Calculated properties

Task: estimate the optB88-vdW result for the Vac<sub>Ta</sub><sup>0</sup> defect (next to 4 Mo and 10 Ta) in Ta<sub>3</sub>Mo [P4/nmm] (32-site supercell, μ_Ta at the Ta-rich limit) (remark: doubtful: it includes the strain energy of another functional's geometry).
Answer: formation energy 3.76 eV

Task: estimate the vdW-DF2 result for a neutral Mg vacancy in MgZn5O6 [P-4m2] (48-atom cell, from the pure elements) (remark: doubtful: it includes the strain energy of another functional's geometry).
Answer: formation energy 8.44 eV